formula	space group	system	method	remark	result
TmZr$_2$	P6/mmm, hexagonal	-	r²SCAN, at 300 K with vibrations	-	r2SCAN volume at 300 K including vibrational effects 25.03 Å³/atom
CdZnTeSe	R3m	temperature: 300	Boltzmann equation in PET-MAD, on a structure that the potential relaxed and DFT didn't	-	isotropic average of the lattice thermal conductivity κ$_l$ at 300 K from MLP-based BTE calculations 7.65 W/mK; highest principal lattice thermal conductivity at 300 K from the Peierls–Boltzmann equation with a machine-learned force field 8.06 W/mK; κ$_L$ along the lowest-κ direction at 300 K (MLIP, BTE) 6.83 W/mK; ratio of κ$_L$ along the most conductive direction to that along the least conductive at 300 K (Boltzmann transport, ML interatomic potential) 1.18; κ$_L$,avg (300 K, isotopically pure, BTE, MLIP) 7.85 W/mK; average fractional linewidth Γ/ω at T = 300 K from the phonon BTE with an ML potential 1.63 %
LuHf$_3$NiIr$_3$Bi$_4$	R3m, rhombohedral	-	Meep, on r²SCAN with the gap of HSE06	-	extinction ratio of the wire grid at 365 nm 46.9 dB; wire-grid polarizer transmittance at 365 nm 59 %
Ag$_3$Ru$_4$Te$_8$SBr	P2$_1$, monoclinic	-	r²SCAN+rVV10	-	mean atomic volume 22.7 Å³/atom
CsInSi7Te12	P1	temperature: 300	Boltzmann equation in r²SCAN	-	average lattice thermal conductivity at 300 K (r2SCAN) 0.18 W/mK; lowest principal lattice thermal conductivity at 300 K from the phonon Boltzmann equation with r2SCAN force constants 0.16 W/mK; highest-to-lowest directional ratio of lattice thermal conductivity κ$_l$ at 300 K obtained by solving the BTE with r2SCAN force constants 1.21; mean phonon Γ/ω at 300 K (r2SCAN BTE) 4.98 %; coherence fraction κ$_C$/(κ$_P$ + κ$_C$) at 300 K from r2SCAN BTE calculations 45.23 %
PbAs$_2$Te$_4$	C2/c, monoclinic	(20$\bar{1}$) slab	r²SCAN+rVV10	-	surface energy σ 0.33 J/m²
Cs$_4$Pt	Cmcm, orthorhombic	-	r²SCAN	-	mean atomic volume 79.6 Å³/atom
VS	Pmmn, orthorhombic	temperature: 300, grain: 20	r²SCAN	-	4ph scattering rate Γ$_{4ph}$ normalised by the total rate for heat-carrying modes at 300 K (BTE with r2SCAN force constants) 9.8 %; phonon mean free path at 50% cumulative lattice thermal conductivity at 300 K (BTE, r2SCAN) 28.8 nm
Pt$_5$BeSi$_2$	P4/nmm, tetragonal	-	r²SCAN	-	upshift of the highest-wavenumber Raman line at 1% compressive linear strain 22.7 cm-1
Ba$_2$Sb$_3$As	Pm, monoclinic	-	Meep, on r²SCAN	-	extinction ratio of the wire grid at 365 nm 24.5 dB; wire-grid polarizer transmittance at 365 nm 66 %
HgCdTe$_2$	P$\bar{4}$m2, tetragonal	-	r²SCAN+rVV10	-	bulk elastic modulus 43 GPa
K3VO4	Pnma	temperature: 300	Boltzmann equation in PET-MAD, on a structure that the potential relaxed and DFT didn't	-	average fractional linewidth Γ/ω at T = 300 K from the phonon BTE with an ML potential 13.20 %
CdZn2(CN2)3	F222	-	r²SCAN+rVV10	-	enthalpy of formation -0.09 eV/atom
HgTiO3	R3c	-	r²SCANh	-	net spin moment 0.00 μ_B/atom
Hf$_2$CoRhSb$_2$	I$\bar{4}$2d, tetragonal	(001) slab, non-spin-polarized	r²SCAN	may be polar	surface energy σ 1.95 J/m²
TiCrTc$_2$	Fm$\bar{3}$m, cubic	-	PBEsol	-	volumetric mass density 9.10 g cm⁻³; energy above the convex hull of competing phases 25 meV atom⁻¹; total DOS at the Fermi energy 0.49 per eV per atom
HfNb$_3$S$_8$	P2/m, monoclinic	(001) slab	r²SCAN+rVV10	-	surface energy σ 0.19 J/m²
Si$_{15}$C$_{16}$P	I$\bar{4}$3m, cubic	-	r²SCAN	-	mean atomic volume 10.2 Å³/atom
wurtzite MgTe	-	carriers: holes	a thermal average over PBEsol's bands (fitted to HSE06's, with spin-orbit coupling)	-	hole conductivity effective mass (HSE06 bands) 1.120 m0
BiSn$_2$Te$_3$	Cmcm, orthorhombic	(041) slab	r²SCAN+rVV10	-	surface energy σ 0.33 J/m²
Ba2GeAs2P2	I212121	temperature: 600, carriers: electrons, doping: 19	r²SCAN	-	thermoelectric power factor (PF) anisotropy ratio, best/worst axis, with electron doping optimised for the best axis (AMSET, T = 600 K) 2.3; maximum n-type thermoelectric figure of merit at 600 K for an assumed κ$_L$ 0.54; CBM deformation potential E$_{def}$ 2.0 eV; ε$_∞$ (AMSET input) 9.9; static permittivity entered in the AMSET transport calculation 18.6; effective polar-mode energy E$_{po}$ 16 meV
HfZrAl$_5$Si	Pmma, orthorhombic	(112) slab	r²SCAN	-	work function 4.10 eV
ZrNb3In2C2	P3m1	-	r²SCAN with the coupling to phonons	-	r2SCAN electronic specific heat coefficient γ, including any spin-orbit correction 8.18 mJ/(mol K²)
Cs$_2$OTe$_2$	Cc, monoclinic	-	r²SCAN+rVV10	-	enthalpy of formation -1.09 eV/atom
Li2MoO6Ti	R3, #146	-	r²SCANh	-	mean atomic volume 9.9 Å³/atom
Ru4Os5Ga3Al3Si9	P-1	-	HSE06	-	computed VBM–CBM gap 0.80 eV
AlHf$_4$Se$_4$S$_4$	F$\bar{4}$3m, cubic	-	r²SCAN+rVV10	-	energy width ΔE of the transparent range above the lowest plasmon resonance 0.00 eV; width of the photon-energy interval showing hyperbolic behaviour 0.00 eV; CIELAB chroma 9; L* value 55; red–green coordinate a* 0.00; b* -9
TiRuP	P$\bar{6}$2m, hexagonal	(10$\bar{1}$1) slab	r²SCAN+rVV10	-	work function 3.88 eV
ZnAl	R$\bar{3}$m, rhombohedral	-	r²SCAN	-	net spin moment 0.00 μ_B/atom
AgIn$_3$	Pm$\bar{3}$m, cubic	(210) slab	PBEsol	-	surface energy σ 0.45 J/m²
Ge$_4$Re$_3$Te$_3$	Im$\bar{3}$m, cubic	-	r²SCAN+rVV10	-	mean atomic volume 19.0 Å³/atom
La2P3N7	P-421m	temperature: 300	r²SCAN	-	lattice thermal conductivity along the most conductive direction at 300 K (BTE, r2SCAN) 15.37 W/mK; isotopically pure average lattice thermal conductivity at 300 K (r2SCAN, BTE) 15.10 W/mK; 4ph scattering rate Γ$_{4ph}$ normalised by the total rate for heat-carrying modes at 300 K (BTE with r2SCAN force constants) 3.0 %; phonon mean free path at 50% cumulative lattice thermal conductivity at 300 K (BTE, r2SCAN) 141.9 nm; r2SCAN-BTE κ$_l$ ∥ a at 300 K 15.37 W/mK; r2SCAN lattice thermal conductivity κ$_L$ in the b direction at 300 K from the phonon Boltzmann equation 15.37 W/mK